Computed values

vitreous Y2Si2O7, reaction Si-O + HF → Si-F + H-O of one molecule with one Si-O bond, at one 1.67 Å bond picked as typical, with the attacked Si bonded to 4 O, and the leaving O to 2 Si at an angle of 123° to the bond, in the product
functional: r²SCAN+rVV10
remark: a learned potential made the glass; other bonds change too
leaving-group distance d(Si–O_lg) at the attacked Si: 3.18 Å
separation between the Si under attack and the incoming molecule's F: 1.65 Å
separation between the incoming molecule's F and the transferred H: 3.35 Å
O(leaving)–H(transferred) distance: 0.98 Å

amorphous Zn2SiO4, reaction Si-O + NH3 → Si-NH2 + H-O of one molecule with one Si-O bond, at one 1.65 Å bond picked for a low product, with the attacked Si bonded to 4 O, and the leaving O to 1 Si and 2 Zn at angles of 119° and 123° to the bond, with the molecule beside it, before it reacts
functional: r²SCAN+rVV10
remark: a learned potential made the glass; other bonds change too
leaving-group distance d(Si–O_lg) at the attacked Si: 1.62 Å
separation between the Si under attack and the incoming molecule's N: 3.05 Å
separation between the incoming molecule's N and the transferred H: 1.02 Å
O(leaving)–H(transferred) distance: 2.24 Å

amorphous Al2SiO5, reaction Si-O + H2 → Si-H + H-O of one molecule with one Si-O bond, at one 1.61 Å bond picked for a low product, with the attacked Si bonded to 4 O, and the leaving O to 1 Si and 1 Al at an angle of 113° to the bond, with the molecule beside it, before it reacts
functional: r²SCAN+rVV10
remark: a learned potential made the glass; other bonds change too
leaving-group distance d(Si–O_lg) at the attacked Si: 1.61 Å
separation between the Si under attack and the incoming molecule's attacking H: 3.87 Å
r(attacking H···transferred H): 0.76 Å
O(leaving)–H(transferred) distance: 2.28 Å

vitreous TiSi2O6, reaction Si-O + NH3 → Si-NH2 + H-O of one molecule with one Si-O bond, at one 1.66 Å bond picked for a low transition state, with the attacked Si bonded to 4 O, and the leaving O to 1 Si and 1 Ti at an angle of 142° to the bond, at the transition state
functional: r²SCAN+rVV10
remark: a learned potential made the glass; other bonds change too; the highest of 2 saddles
leaving-group distance d(Si–O_lg) at the attacked Si: 2.15 Å
separation between the Si under attack and the incoming molecule's N: 1.85 Å
separation between the incoming molecule's N and the transferred H: 1.03 Å
O(leaving)–H(transferred) distance: 1.99 Å